Calculated properties

compound & system & theory & remark & net spin magnetization integrated over the cell [μ_B] & largest atomic spin magnetic moment [μ_B] \\
\hline
tavorite-type HFeSO5 & neutral vacancy on the S sublattice, 32-atom simulation cell & DFT-r2SCAN & not the ground state & 18 & 3.991 \\